First-principles data

With r²SCAN with semicore states, we obtain for an O atom (bonded to 1 In and 2 Ga at 1.82 to 2.15 Å) in In-Ga-O in the amorphous phase (In:Ga at. ratio 1:2) (pristine structure from quench run 4) (remark: such values missed their lab check; a learned potential made the glass) a ¹⁷O NMR quadrupolar coupling parameter C_Q of 4.91 MHz. With TASK on r²SCAN+rVV10 geometries, we obtain for a shorted capacitor of polar (Pca21) ZrO2 (001) between Mo-ended MoN(0001) electrodes (8 cation planes thick, NiAs-type MoN strained to fit the film, abrupt single-domain model, polarization counted from cubic fluorite) (remark: not checked against measurements; the electrode is strained by up to 7.6%) an electric field in the film perpendicular to the interfaces (positive in the polarisation direction) of 5.5 MV/cm.